SrSe2F10 [C2/c, monoclinic], (40-1) surface, terminated by a half layer of F, with SeF, F, F, a half layer of F, Sr, 2 F, F, F, SeF, SeF, F, F, 2 F and Sr beneath by r²SCAN+rVV10 -> outward relaxation of surface F atoms relative to the slab center -0.08 angstrom